Relaxed structures from a DFT study of a Si vacancy near the interface of pseudomorphic Si on Si0.75Ge0.25(001)

They can include metastable forms and reference structures, such as a clean host or a free molecule. Learned potentials proposed many of the starting structures, and made any amorphous part.

A periodic cell (Ge30Si209), relaxed in r2SCAN:
239
Lattice="12.287 0 0 0 12.287 0 0 0 32.6992" pbc="T T T"
Si 7.989 0.603 0.7
Si 11.671 1.868 0.703
Si 3.066 3.059 0.722
Si 6.743 4.325 0.7
Ge 10.441 5.526 0.723
Si 1.848 6.747 0.718
Si 5.523 7.999 0.717
Ge 9.207 9.221 0.725
Ge 0.635 10.405 0.703
Si 4.31 11.671 0.731
Ge 0.014 0.025 2.096
Si 3.69 1.226 2.091
Ge 7.377 2.465 2.089
Si 11.071 3.666 2.108
Si 2.43 4.895 2.065
Si 6.165 6.165 2.06
Si 9.844 7.377 2.123
Si 1.246 8.559 2.114
Si 4.909 9.828 2.099
Si 8.555 11.08 2.097
Ge 4.29 5.547 3.435
Si 7.99 6.772 3.436
Si 1.877 0.616 3.476
Si 5.52 1.811 3.464
Si 9.249 3.059 3.475
Si 0.608 4.314 3.457
Si 11.692 7.966 3.475
Si 3.073 9.22 3.469
Si 6.742 10.445 3.471
Ge 10.405 11.674 3.503
Si 6.146 0.001 4.84
Ge 8.616 4.924 4.848
Si 0.007 6.131 4.85
Si 3.651 7.384 4.834
Si 7.378 8.588 4.795
Si 11.081 9.795 4.827
Si 2.492 11.075 4.825
Si 9.811 1.259 4.89
Ge 1.215 2.462 4.87
Ge 4.915 3.66 4.869
Si 7.964 0.649 6.215
Si 6.771 4.295 6.247
Si 10.483 5.514 6.245
Si 1.844 6.738 6.21
Ge 5.537 7.952 6.193
Ge 9.24 9.149 6.21
Ge 0.628 10.457 6.217
Si 4.303 11.72 6.199
Si 11.632 1.855 6.273
Si 3.059 3.079 6.271
Si 0 0.032 7.619
Si 3.695 1.244 7.605
Si 7.372 2.471 7.603
Si 11.046 3.699 7.649
Si 2.457 4.921 7.609
Si 6.141 6.106 7.61
Si 9.842 7.297 7.633
Si 1.226 8.563 7.566
Ge 4.927 9.864 7.585
Ge 8.625 11.072 7.589
Si 1.853 0.633 8.959
Si 5.532 1.894 8.959
Si 9.18 3.085 9.006
Si 0.629 4.303 8.99
Si 4.306 5.493 8.97
Si 7.979 6.708 8.96
Ge 11.711 7.952 9.023
Ge 3.036 9.199 8.979
Si 6.776 10.452 8.965
Si 10.476 11.681 8.989
Ge 6.179 0.037 10.316
Si 9.814 1.225 10.32
Si 1.263 2.468 10.328
Ge 7.395 8.589 10.336
Si 2.398 11.071 10.313
Si 4.908 3.693 10.376
Si 8.513 4.918 10.389
Si 0.107 6.093 10.438
Ge 3.702 7.316 10.403
Si 11.071 9.846 10.364
Si 8.013 0.658 11.727
Ge 11.694 1.796 11.684
Si 3.074 3.061 11.732
Ge 10.425 5.559 11.696
Si 9.232 9.258 11.718
Si 0.631 10.406 11.713
Ge 4.263 11.68 11.663
Si 6.647 4.39 11.835
Si 5.557 7.966 11.757
Si 1.961 6.622 11.906
Si 3.64 1.206 13.047
Si 7.359 2.502 13.061
Ge 11.056 3.674 13.102
Si 9.797 7.42 13.066
Si 1.289 8.569 13.066
Ge 4.933 9.84 13.081
Si 8.608 11.092 13.073
Si 0.013 12.224 13.084
Si 2.674 4.746 13.337
Si 6.001 6.262 13.29
Si 1.842 0.56 14.425
Ge 5.485 1.851 14.421
Si 0.665 4.249 14.443
Si 7.976 6.812 14.446
Ge 11.679 8.011 14.426
Si 10.449 11.664 14.43
Si 9.162 3.109 14.45
Si 3.092 9.188 14.454
Si 6.794 10.476 14.453
Si 4.648 3.81 15.539
Si 3.909 7.305 15.597
Ge 9.784 1.232 15.802
Ge 1.188 2.393 15.835
Si 8.556 4.955 15.784
Ge 0.04 6.105 15.809
Si 7.419 8.648 15.815
Si 11.066 9.862 15.817
Si 2.467 11.035 15.796
Si 6.125 12.278 15.815
Si 6.591 4.371 16.982
Si 2.012 6.721 17.039
Si 3.074 3.072 17.134
Si 5.557 8.018 17.119
Si 7.927 0.618 17.178
Si 11.625 1.82 17.211
Si 10.412 5.518 17.159
Si 9.24 9.243 17.172
Si 0.631 10.443 17.152
Si 4.289 11.667 17.15
Si 7.279 2.522 18.416
Si 1.298 8.565 18.432
Si 3.689 1.232 18.491
Si 11.031 3.691 18.519
Si 2.473 4.913 18.484
Si 6.127 6.158 18.463
Si 9.837 7.375 18.502
Si 4.914 9.834 18.498
Si 8.591 11.072 18.523
Si 12.28 12.269 18.527
Si 1.841 0.625 19.85
Si 5.517 1.859 19.844
Si 9.15 3.092 19.814
Si 0.612 4.315 19.839
Si 4.304 5.536 19.845
Si 7.977 6.755 19.833
Si 11.716 7.971 19.811
Si 3.078 9.212 19.845
Si 6.753 10.442 19.86
Si 10.435 11.67 19.872
Si 6.14 0.01 21.198
Si 9.797 1.247 21.184
Si 1.224 2.471 21.197
Si 4.909 3.697 21.206
Si 8.585 4.921 21.2
Si 0.004 6.147 21.202
Si 3.686 7.373 21.206
Si 7.366 8.592 21.201
Si 11.074 9.812 21.188
Si 2.458 11.062 21.197
Si 11.653 1.86 22.538
Si 10.439 5.531 22.548
Si 9.223 9.201 22.544
Si 7.98 0.615 22.558
Si 3.065 3.081 22.558
Si 6.751 4.303 22.563
Si 1.843 6.763 22.56
Si 5.526 7.986 22.562
Si 0.614 10.448 22.552
Si 4.298 11.679 22.553
Si 12.274 0.011 23.896
Si 3.679 1.234 23.909
Si 7.368 2.458 23.915
Si 11.053 3.693 23.91
Si 2.453 4.92 23.917
Si 6.14 6.145 23.919
Si 9.828 7.368 23.912
Si 1.227 8.607 23.913
Si 4.915 9.835 23.909
Si 8.605 11.053 23.901
Si 1.832 0.622 25.258
Si 5.524 1.844 25.266
Si 9.212 3.072 25.267
Si 0.609 4.305 25.268
Si 4.297 5.531 25.271
Si 7.986 6.756 25.27
Si 11.67 7.988 25.267
Si 3.071 9.222 25.265
Si 6.76 10.443 25.262
Si 10.441 11.675 25.262
Si 6.142 -0.001 26.619
Si 9.828 1.23 26.624
Si 1.225 2.462 26.623
Si 4.912 3.686 26.623
Si 8.597 4.912 26.626
Si 12.283 6.147 26.626
Si 3.684 7.377 26.621
Si 7.373 8.602 26.622
Si 11.057 9.833 26.621
Si 2.452 11.066 26.616
Si 7.981 0.615 27.977
Si 11.672 1.846 27.981
Si 3.071 3.074 27.979
Si 6.753 4.297 27.981
Si 10.44 5.527 27.98
Si 1.843 6.763 27.978
Si 5.529 7.986 27.973
Si 9.214 9.219 27.979
Si 0.615 10.447 27.975
Si 4.296 11.676 27.975
Si 0.004 0.002 29.333
Si 3.686 1.232 29.337
Si 7.366 2.454 29.338
Si 11.057 3.688 29.342
Si 2.458 4.919 29.332
Si 6.135 6.142 29.332
Si 9.823 7.371 29.33
Si 1.231 8.606 29.333
Si 4.915 9.828 29.326
Si 8.599 11.063 29.336
Si 1.846 0.614 30.694
Si 5.525 1.843 30.702
Si 9.209 3.067 30.692
Si 0.621 4.304 30.691
Si 4.295 5.531 30.698
Si 7.976 6.76 30.683
Si 11.671 7.983 30.677
Si 3.082 9.211 30.688
Si 6.752 10.447 30.688
Si 10.447 11.68 30.685
Si 1.232 2.459 32.05
Si 8.574 4.912 32.032
Si 0.02 6.155 32.039
Si 7.344 8.596 32.037
Si 11.056 9.827 32.017
Si 2.497 11.062 32.038
Si 9.833 1.229 32.055
Si 4.902 3.687 32.059
Si 3.685 7.373 32.061
Si 6.142 12.284 32.056

A periodic cell (Ge30Si209), relaxed in r2SCAN:
239
Lattice="12.287 0 0 0 12.287 0 0 0 32.6992" pbc="T T T"
Si 7.98 0.596 0.703
Si 11.661 1.866 0.705
Si 3.057 3.053 0.721
Si 6.732 4.315 0.707
Ge 10.431 5.523 0.73
Si 1.837 6.741 0.717
Si 5.512 7.991 0.717
Ge 9.197 9.213 0.727
Ge 0.625 10.4 0.698
Si 4.301 11.664 0.724
Ge 0.005 0.018 2.093
Si 3.681 1.216 2.085
Ge 7.362 2.45 2.099
Si 11.057 3.661 2.113
Si 2.418 4.889 2.063
Si 6.152 6.157 2.063
Si 9.831 7.374 2.133
Si 1.231 8.554 2.11
Si 4.892 9.82 2.093
Si 8.542 11.071 2.1
Ge 4.275 5.537 3.437
Si 7.973 6.764 3.443
Si 1.872 0.604 3.469
Si 5.501 1.792 3.474
Si 9.234 3.05 3.482
Si 0.598 4.307 3.457
Si 11.683 7.966 3.481
Si 3.055 9.211 3.465
Si 6.72 10.436 3.466
Ge 10.399 11.666 3.5
Si 12.282 6.127 4.849
Si 3.626 7.376 4.832
Si 7.348 8.585 4.793
Si 11.076 9.798 4.837
Si 2.477 11.063 4.825
Si 9.802 1.245 4.888
Ge 1.213 2.449 4.858
Ge 4.896 3.648 4.87
Ge 8.595 4.915 4.857
Si 6.117 12.262 4.853
Si 7.946 0.632 6.203
Si 10.473 5.504 6.239
Si 1.827 6.73 6.217
Ge 5.505 7.943 6.193
Ge 9.216 9.153 6.187
Ge 0.63 10.462 6.239
Si 4.272 11.681 6.224
Si 11.639 1.834 6.256
Si 3.044 3.066 6.274
Si 6.742 4.286 6.255
Si 0.008 0.045 7.648
Si 3.677 1.226 7.607
Si 7.359 2.451 7.589
Si 11.067 3.673 7.618
Si 2.435 4.908 7.614
Si 6.089 6.102 7.613
Si 9.8 7.302 7.596
Si 1.208 8.556 7.581
Ge 4.876 9.815 7.633
Ge 8.604 11.065 7.584
Si 5.522 1.85 8.946
Si 9.207 3.047 8.941
Si 7.946 6.705 8.918
Si 1.863 0.664 9.014
Si 0.615 4.298 8.999
Si 4.264 5.471 8.998
Ge 11.649 7.975 8.982
Si 6.756 10.426 8.96
Si 10.462 11.68 8.981
Ge 2.984 9.119 9.073
Ge 6.179 0.01 10.319
Si 9.832 1.226 10.313
Si 8.531 4.877 10.26
Ge 7.335 8.557 10.325
Si 2.387 11.069 10.341
Si 1.329 2.547 10.421
Si 4.906 3.652 10.354
Si 12.278 6.115 10.376
Si 11.026 9.845 10.356
Ge 3.549 7.161 10.565
Ge 10.343 5.557 11.632
Si 8.032 0.63 11.713
Ge 11.71 1.834 11.682
Si 6.759 4.28 11.665
Si 5.503 7.898 11.744
Si 9.185 9.235 11.706
Si 0.586 10.421 11.704
Ge 4.27 11.667 11.688
Si 3.164 3.194 11.864
Si 1.622 6.46 12.059
Si 7.414 2.477 13.036
Si 3.684 1.253 13.061
Ge 11.078 3.747 13.068
Si 6.146 6.077 13.074
Si 9.762 7.404 13.051
Si 1.196 8.573 13.057
Ge 4.91 9.781 13.103
Si 8.601 11.07 13.069
Si 0.013 12.253 13.079
Si 0.804 4.644 14.043
Si 4.252 5.362 14.27
Si 1.859 0.617 14.397
Ge 5.567 1.819 14.437
Si 9.204 3.125 14.431
Si 7.968 6.755 14.432
Ge 11.602 8.076 14.437
Si 3.018 9.173 14.44
Si 6.786 10.441 14.447
Si 10.442 11.687 14.414
Ge 1.302 2.65 15.583
Si 3.655 7.261 15.678
Ge 9.825 1.264 15.786
Si 4.94 3.706 15.78
Si 8.598 4.94 15.792
Ge 0.017 6.157 15.752
Si 7.366 8.591 15.786
Si 11.014 9.907 15.829
Si 2.45 11.059 15.773
Si 6.163 12.249 15.817
Si 11.731 1.946 17.069
Si 3.104 3.106 17.118
Si 6.771 4.317 17.143
Si 10.439 5.522 17.14
Si 1.875 6.764 17.138
Si 5.496 7.945 17.079
Si 0.611 10.475 17.139
Si 4.291 11.662 17.134
Si 7.973 0.609 17.177
Si 9.192 9.225 17.159
Si 0.025 0.069 18.447
Si 3.682 1.24 18.469
Si 7.368 2.468 18.5
Si 11.067 3.702 18.495
Si 2.467 4.923 18.495
Si 6.136 6.151 18.487
Si 9.839 7.378 18.487
Si 1.238 8.617 18.479
Si 4.896 9.801 18.463
Si 8.593 11.061 18.518
Si 1.849 0.635 19.839
Si 5.518 1.853 19.841
Si 9.22 3.076 19.845
Si 0.622 4.315 19.848
Si 7.988 6.766 19.838
Si 11.684 7.994 19.837
Si 3.069 9.221 19.846
Si 6.737 10.432 19.839
Si 10.463 11.707 19.819
Si 4.302 5.537 19.854
Si 6.128 0 21.189
Si 9.83 1.235 21.2
Si 1.229 2.469 21.202
Si 4.911 3.692 21.205
Si 8.6 4.921 21.195
Si 0.004 6.155 21.202
Si 3.684 7.38 21.204
Si 7.37 8.604 21.2
Si 11.071 9.851 21.178
Si 2.457 11.071 21.193
Si 7.98 0.612 22.543
Si 9.222 9.23 22.539
Si 11.672 1.85 22.555
Si 3.069 3.08 22.56
Si 6.759 4.303 22.554
Si 10.444 5.537 22.551
Si 1.843 6.766 22.561
Si 5.528 7.99 22.558
Si 0.616 10.453 22.551
Si 4.294 11.68 22.555
Si 12.284 0.006 23.91
Si 3.68 1.234 23.913
Si 7.369 2.455 23.904
Si 11.054 3.692 23.91
Si 2.453 4.921 23.915
Si 6.141 6.145 23.911
Si 9.83 7.383 23.901
Si 1.225 8.61 23.911
Si 4.912 9.835 23.909
Si 8.598 11.062 23.905
Si 1.838 0.619 25.268
Si 5.526 1.844 25.264
Si 9.211 3.07 25.262
Si 0.609 4.305 25.268
Si 4.298 5.531 25.267
Si 7.987 6.762 25.26
Si 11.668 7.992 25.265
Si 3.069 9.221 25.265
Si 6.755 10.446 25.264
Si 10.439 11.677 25.265
Si 6.138 0.001 26.621
Si 9.824 1.231 26.625
Si 1.222 2.462 26.625
Si 4.91 3.686 26.62
Si 8.594 4.914 26.617
Si 12.279 6.147 26.624
Si 3.681 7.375 26.619
Si 7.369 8.601 26.619
Si 11.052 9.832 26.622
Si 2.453 11.062 26.622
Si 7.978 0.614 27.978
Si 11.668 1.846 27.982
Si 3.069 3.073 27.978
Si 6.751 4.298 27.977
Si 10.435 5.524 27.977
Si 1.839 6.76 27.976
Si 5.525 7.983 27.972
Si 9.209 9.216 27.979
Si 0.61 10.445 27.976
Si 4.294 11.674 27.979
Si 12.284 -0.001 29.333
Si 3.68 1.231 29.338
Si 7.361 2.454 29.337
Si 11.05 3.686 29.342
Si 2.452 4.917 29.332
Si 6.129 6.139 29.331
Si 9.815 7.365 29.33
Si 1.224 8.602 29.332
Si 4.911 9.824 29.326
Si 8.593 11.059 29.336
Si 1.838 0.612 30.693
Si 5.52 1.84 30.701
Si 9.202 3.065 30.695
Si 0.614 4.301 30.691
Si 4.289 5.527 30.697
Si 7.968 6.753 30.686
Si 11.662 7.978 30.677
Si 3.075 9.207 30.686
Si 6.747 10.441 30.688
Si 10.44 11.677 30.686
Si 1.221 2.455 32.05
Si 8.564 4.906 32.039
Si 0.009 6.15 32.04
Si 7.334 8.589 32.038
Si 11.045 9.821 32.016
Si 2.487 11.057 32.033
Si 9.823 1.224 32.057
Si 4.894 3.682 32.059
Si 3.676 7.367 32.059
Si 6.136 12.279 32.054

A periodic cell (Ge30Si209), relaxed in r2SCAN:
239
Lattice="12.287 0 0 0 12.287 0 0 0 32.6992" pbc="T T T"
Si 7.989 0.601 0.701
Si 11.67 1.869 0.707
Si 3.065 3.059 0.722
Si 6.743 4.324 0.702
Ge 10.439 5.523 0.732
Si 1.845 6.746 0.72
Si 5.521 7.997 0.716
Ge 9.206 9.218 0.727
Ge 0.633 10.404 0.704
Si 4.308 11.671 0.725
Ge 0.011 0.024 2.098
Si 3.691 1.224 2.086
Ge 7.376 2.461 2.091
Si 11.066 3.661 2.119
Si 2.426 4.894 2.067
Si 6.162 6.163 2.061
Si 9.842 7.377 2.131
Si 1.24 8.559 2.116
Si 4.903 9.827 2.092
Si 8.553 11.077 2.098
Ge 4.287 5.545 3.436
Si 7.984 6.768 3.44
Si 1.881 0.613 3.47
Si 5.518 1.809 3.463
Si 9.243 3.047 3.488
Si 0.605 4.314 3.463
Si 11.689 7.971 3.485
Si 3.069 9.219 3.466
Si 6.731 10.445 3.464
Ge 10.403 11.671 3.506
Si 3.645 7.383 4.833
Si 7.36 8.59 4.786
Si 11.08 9.802 4.841
Si 2.492 11.073 4.822
Si 6.139 12.285 4.839
Si 9.801 1.242 4.907
Ge 1.22 2.456 4.864
Ge 4.912 3.656 4.867
Ge 8.608 4.917 4.852
Si 0.002 6.133 4.856
Si 7.945 0.627 6.234
Si 10.475 5.513 6.247
Si 1.842 6.742 6.214
Ge 5.528 7.949 6.193
Ge 9.216 9.158 6.195
Ge 0.64 10.468 6.229
Si 4.3 11.717 6.2
Si 11.641 1.841 6.262
Si 3.058 3.076 6.271
Si 6.763 4.285 6.252
Si 0.013 0.042 7.64
Si 3.69 1.239 7.606
Si 7.359 2.458 7.609
Si 11.062 3.682 7.625
Si 2.457 4.921 7.606
Si 6.127 6.1 7.609
Si 9.801 7.311 7.607
Si 1.23 8.571 7.574
Ge 4.923 9.862 7.587
Ge 8.593 11.044 7.623
Si 1.866 0.672 8.998
Si 5.518 1.869 8.97
Si 9.206 3.054 8.968
Si 0.627 4.309 8.98
Si 4.299 5.489 8.976
Si 7.961 6.697 8.959
Ge 11.66 7.986 8.968
Ge 3.044 9.216 8.993
Si 6.745 10.389 9.023
Si 10.47 11.676 8.979
Ge 6.171 0.008 10.335
Si 9.84 1.218 10.311
Si 8.557 4.881 10.321
Si 0.017 6.131 10.343
Si 2.397 11.092 10.334
Si 1.306 2.536 10.386
Si 4.913 3.683 10.377
Ge 3.688 7.315 10.409
Ge 7.315 8.491 10.433
Si 11.03 9.846 10.355
Si 8.052 0.594 11.708
Ge 11.709 1.831 11.687
Si 6.761 4.265 11.735
Ge 10.411 5.558 11.67
Si 9.203 9.216 11.723
Si 0.581 10.462 11.694
Ge 4.259 11.678 11.714
Si 3.112 3.212 11.84
Si 1.799 6.755 11.762
Si 5.486 7.762 11.926
Si 7.438 2.424 13.029
Si 1.205 8.64 13.034
Si 3.666 1.275 13.085
Ge 11.064 3.706 13.094
Si 9.769 7.384 13.066
Ge 4.901 9.765 13.125
Si 8.609 11.049 13.079
Si 0.008 12.264 13.088
Si 2.522 5.116 13.279
Si 6.059 5.838 13.371
Si 1.849 0.599 14.422
Ge 5.572 1.86 14.423
Si 0.65 4.342 14.441
Ge 11.637 8.017 14.425
Si 10.448 11.662 14.425
Si 9.196 3.099 14.451
Si 7.973 6.717 14.455
Si 2.999 9.187 14.46
Si 6.783 10.439 14.453
Si 5.086 3.952 15.51
Si 3.558 7.208 15.591
Ge 9.833 1.236 15.805
Ge 1.273 2.481 15.796
Si 8.641 4.928 15.829
Ge 12.271 6.14 15.848
Si 7.353 8.572 15.786
Si 11.026 9.861 15.819
Si 2.436 11.058 15.794
Si 6.157 12.264 15.812
Si 3.222 3.228 16.989
Si 5.441 7.894 17.005
Si 6.778 4.321 17.118
Si 4.292 11.672 17.128
Si 7.969 0.601 17.179
Si 11.695 1.864 17.188
Si 10.43 5.521 17.213
Si 1.867 6.78 17.158
Si 9.188 9.206 17.154
Si 0.597 10.465 17.153
Si 3.734 1.314 18.402
Si 4.883 9.777 18.426
Si 0.005 0.016 18.517
Si 7.368 2.467 18.489
Si 11.068 3.688 18.54
Si 2.491 4.929 18.474
Si 6.131 6.153 18.464
Si 9.818 7.382 18.523
Si 1.226 8.624 18.498
Si 8.592 11.045 18.515
Si 1.883 0.669 19.798
Si 5.531 1.856 19.838
Si 0.648 4.306 19.845
Si 4.311 5.539 19.847
Si 7.962 6.769 19.847
Si 3.074 9.222 19.84
Si 6.727 10.411 19.818
Si 9.208 3.075 19.859
Si 11.675 7.992 19.855
Si 10.442 11.675 19.86
Si 9.822 1.23 21.209
Si 1.244 2.466 21.2
Si 4.918 3.694 21.203
Si 8.59 4.924 21.201
Si 0.014 6.148 21.199
Si 3.689 7.38 21.201
Si 7.36 8.604 21.208
Si 11.063 9.835 21.21
Si 2.479 11.094 21.169
Si 6.13 12.275 21.175
Si 7.974 0.603 22.546
Si 11.677 1.848 22.549
Si 10.447 5.533 22.545
Si 0.631 10.467 22.537
Si 3.078 3.08 22.561
Si 6.756 4.302 22.562
Si 1.849 6.768 22.559
Si 5.524 7.99 22.565
Si 9.212 9.219 22.556
Si 4.303 11.681 22.553
Si 0.003 0.008 23.907
Si 3.689 1.235 23.913
Si 7.368 2.45 23.906
Si 11.059 3.691 23.905
Si 2.459 4.922 23.914
Si 6.142 6.145 23.917
Si 9.832 7.374 23.906
Si 1.236 8.619 23.902
Si 4.913 9.837 23.913
Si 8.598 11.06 23.913
Si 1.844 0.622 25.267
Si 5.53 1.843 25.27
Si 9.215 3.067 25.259
Si 0.614 4.307 25.265
Si 4.301 5.532 25.271
Si 7.99 6.757 25.266
Si 11.676 7.997 25.258
Si 3.073 9.224 25.268
Si 6.756 10.446 25.27
Si 10.445 11.677 25.263
Si 6.142 0.001 26.626
Si 9.831 1.231 26.624
Si 1.229 2.464 26.623
Si 4.915 3.687 26.624
Si 8.599 4.91 26.619
Si 0 6.152 26.618
Si 3.685 7.377 26.621
Si 7.375 8.6 26.621
Si 11.058 9.834 26.62
Si 2.457 11.066 26.624
Si 7.985 0.616 27.979
Si 11.675 1.848 27.981
Si 3.073 3.075 27.98
Si 6.756 4.298 27.98
Si 10.442 5.527 27.973
Si 1.843 6.763 27.977
Si 5.53 7.985 27.974
Si 9.216 9.218 27.978
Si 0.615 10.447 27.977
Si 4.298 11.676 27.983
Si 0.004 0.003 29.333
Si 3.686 1.233 29.34
Si 7.368 2.455 29.339
Si 11.059 3.69 29.34
Si 2.458 4.92 29.333
Si 6.136 6.141 29.333
Si 9.824 7.369 29.328
Si 1.23 8.605 29.334
Si 4.917 9.826 29.328
Si 8.601 11.062 29.336
Si 1.844 0.615 30.695
Si 5.526 1.844 30.702
Si 9.211 3.069 30.693
Si 0.621 4.304 30.692
Si 4.296 5.531 30.698
Si 7.977 6.758 30.684
Si 11.669 7.98 30.679
Si 3.081 9.21 30.689
Si 6.754 10.445 30.688
Si 10.448 11.68 30.687
Si 8.575 4.912 32.036
Si 0.017 6.152 32.043
Si 7.344 8.594 32.038
Si 11.054 9.825 32.017
Si 2.494 11.061 32.036
Si 9.833 1.229 32.056
Si 1.229 2.459 32.051
Si 4.902 3.687 32.06
Si 3.683 7.372 32.062
Si 6.144 12.283 32.055

A periodic cell (Ge30Si209, charge +1, net moment 1 μB), relaxed in r2SCAN:
239
Lattice="12.287 0 0 0 12.287 0 0 0 32.6992" pbc="T T T"
Si 7.977 0.593 0.695
Si 11.658 1.862 0.699
Si 3.054 3.05 0.716
Si 6.728 4.313 0.7
Ge 10.427 5.518 0.72
Si 1.834 6.738 0.71
Si 5.508 7.989 0.71
Ge 9.194 9.21 0.718
Ge 0.623 10.397 0.692
Si 4.299 11.662 0.72
Ge -0.001 0.013 2.084
Si 3.676 1.212 2.079
Ge 7.356 2.447 2.088
Si 11.051 3.657 2.104
Si 2.412 4.885 2.056
Si 6.145 6.154 2.054
Si 9.824 7.368 2.119
Si 1.226 8.55 2.101
Si 4.889 9.816 2.086
Si 8.538 11.066 2.088
Si 0.592 4.302 3.447
Ge 4.271 5.532 3.427
Si 7.967 6.759 3.43
Si 1.865 0.598 3.46
Si 5.498 1.788 3.462
Si 9.228 3.044 3.469
Si 11.676 7.955 3.465
Si 3.052 9.204 3.454
Si 6.72 10.43 3.456
Ge 10.392 11.658 3.488
Ge 1.202 2.441 4.846
Ge 8.587 4.91 4.839
Si 12.273 6.12 4.837
Si 3.622 7.37 4.821
Si 7.347 8.578 4.783
Si 11.062 9.782 4.817
Si 2.47 11.054 4.812
Si 6.116 12.257 4.839
Si 9.791 1.238 4.872
Ge 4.891 3.643 4.858
Si 7.942 0.622 6.193
Si 11.625 1.824 6.239
Si 6.74 4.279 6.24
Si 10.46 5.499 6.222
Si 1.821 6.723 6.201
Ge 5.504 7.937 6.179
Ge 9.212 9.141 6.183
Ge 0.617 10.436 6.21
Si 4.271 11.672 6.203
Si 3.037 3.057 6.255
Si 12.264 0.01 7.605
Si 3.668 1.215 7.585
Si 7.353 2.446 7.577
Si 11.04 3.667 7.596
Si 2.427 4.898 7.592
Si 6.097 6.098 7.597
Si 9.801 7.289 7.596
Si 1.202 8.543 7.57
Ge 4.879 9.813 7.615
Ge 8.597 11.056 7.575
Si 1.84 0.595 8.944
Si 5.513 1.837 8.925
Si 9.192 3.042 8.94
Si 7.946 6.697 8.918
Si 0.594 4.288 8.957
Si 4.262 5.472 8.964
Ge 11.656 7.954 8.984
Ge 2.988 9.118 9.046
Si 6.751 10.422 8.951
Si 10.454 11.661 8.975
Ge 6.166 0.009 10.313
Si 9.808 1.209 10.302
Si 1.234 2.458 10.302
Si 4.899 3.662 10.324
Si 8.522 4.872 10.272
Ge 7.344 8.559 10.319
Si 2.377 11.051 10.331
Si 0.007 6.085 10.379
Si 11.029 9.829 10.355
Ge 3.581 7.175 10.526
Si 3.086 2.983 11.633
Ge 10.353 5.545 11.639
Si 8.017 0.624 11.711
Ge 11.68 1.798 11.673
Si 6.735 4.282 11.68
Si 5.51 7.919 11.735
Si 9.19 9.231 11.707
Si 0.593 10.391 11.704
Ge 4.258 11.662 11.675
Si 1.696 6.449 12.015
Si 7.416 2.481 13.034
Si 3.662 1.246 13.071
Ge 11.103 3.73 13.064
Si 6.149 6.109 13.075
Si 9.775 7.402 13.053
Si 1.225 8.543 13.065
Ge 4.914 9.793 13.109
Si 8.601 11.07 13.068
Si 0.011 12.231 13.076
Si 0.836 4.572 14.089
Si 1.843 0.61 14.405
Ge 5.555 1.853 14.427
Si 9.216 3.124 14.431
Si 7.978 6.77 14.44
Ge 11.622 8.061 14.436
Si 10.442 11.679 14.417
Si 4.359 5.546 14.476
Si 3.025 9.202 14.453
Si 6.787 10.457 14.453
Ge 1.305 2.62 15.624
Ge 9.827 1.262 15.789
Si 4.933 3.719 15.812
Si 8.607 4.944 15.791
Ge 0.049 6.149 15.754
Si 3.678 7.378 15.794
Si 7.376 8.61 15.796
Si 11.029 9.9 15.829
Si 2.45 11.073 15.789
Si 6.154 12.274 15.814
Si 11.723 1.94 17.091
Si 3.103 3.113 17.149
Si 10.453 5.524 17.14
Si 5.538 8 17.147
Si 4.295 11.679 17.145
Si 7.97 0.62 17.177
Si 6.784 4.328 17.159
Si 1.873 6.781 17.178
Si 9.207 9.232 17.165
Si 0.613 10.48 17.151
Si 0.026 0.07 18.464
Si 3.688 1.247 18.491
Si 7.375 2.474 18.512
Si 11.07 3.709 18.505
Si 2.472 4.935 18.519
Si 6.148 6.163 18.507
Si 9.849 7.384 18.491
Si 1.233 8.633 18.506
Si 4.911 9.843 18.505
Si 8.598 11.072 18.521
Si 10.463 11.715 19.831
Si 1.851 0.641 19.853
Si 5.527 1.862 19.856
Si 9.225 3.085 19.858
Si 0.623 4.322 19.863
Si 4.311 5.547 19.87
Si 8.002 6.772 19.852
Si 11.682 8.004 19.855
Si 3.075 9.234 19.863
Si 6.755 10.456 19.865
Si 6.138 0.017 21.211
Si 9.834 1.243 21.211
Si 1.232 2.476 21.214
Si 4.917 3.7 21.218
Si 8.606 4.928 21.208
Si 0.005 6.163 21.214
Si 3.689 7.39 21.216
Si 7.377 8.613 21.21
Si 11.068 9.861 21.192
Si 2.459 11.081 21.209
Si 7.987 0.625 22.56
Si 11.676 1.857 22.566
Si 3.073 3.086 22.569
Si 6.764 4.311 22.565
Si 10.448 5.543 22.564
Si 1.846 6.773 22.569
Si 5.535 7.998 22.566
Si 9.224 9.238 22.553
Si 0.617 10.46 22.561
Si 4.299 11.689 22.567
Si 12.284 0.012 23.919
Si 3.682 1.241 23.922
Si 7.373 2.466 23.917
Si 11.057 3.698 23.919
Si 2.455 4.927 23.922
Si 6.144 6.152 23.919
Si 9.832 7.389 23.911
Si 1.226 8.615 23.918
Si 4.914 9.841 23.916
Si 8.599 11.07 23.917
Si 1.839 0.624 25.274
Si 5.528 1.85 25.271
Si 9.215 3.077 25.272
Si 0.613 4.31 25.274
Si 4.301 5.536 25.272
Si 7.989 6.767 25.267
Si 11.671 7.996 25.272
Si 3.071 9.226 25.27
Si 6.756 10.451 25.271
Si 10.441 11.682 25.273
Si 6.137 0.005 26.626
Si 9.825 1.235 26.63
Si 1.223 2.466 26.629
Si 4.91 3.69 26.624
Si 8.595 4.919 26.624
Si 12.28 6.151 26.628
Si 3.681 7.379 26.621
Si 7.369 8.606 26.623
Si 11.052 9.836 26.627
Si 2.453 11.066 26.625
Si 7.978 0.616 27.981
Si 11.669 1.848 27.985
Si 3.07 3.076 27.98
Si 6.751 4.301 27.979
Si 10.436 5.527 27.98
Si 1.84 6.763 27.977
Si 5.525 7.986 27.973
Si 9.209 9.218 27.981
Si 0.611 10.447 27.978
Si 4.294 11.677 27.981
Si 12.284 0.001 29.333
Si 3.679 1.232 29.337
Si 7.359 2.455 29.337
Si 11.049 3.687 29.343
Si 2.451 4.918 29.332
Si 6.127 6.14 29.331
Si 9.814 7.368 29.33
Si 1.223 8.604 29.332
Si 4.91 9.826 29.325
Si 8.591 11.061 29.336
Si 1.838 0.612 30.691
Si 5.518 1.841 30.699
Si 9.201 3.064 30.692
Si 0.613 4.301 30.689
Si 4.287 5.527 30.695
Si 7.966 6.753 30.682
Si 11.662 7.978 30.674
Si 3.074 9.207 30.684
Si 6.745 10.441 30.685
Si 10.439 11.677 30.683
Si 1.218 2.454 32.046
Si 8.559 4.904 32.033
Si 0.006 6.149 32.035
Si 7.331 8.588 32.033
Si 11.042 9.82 32.011
Si 2.485 11.056 32.03
Si 6.132 12.278 32.05
Si 9.82 1.223 32.052
Si 4.889 3.681 32.055
Si 3.672 7.367 32.055
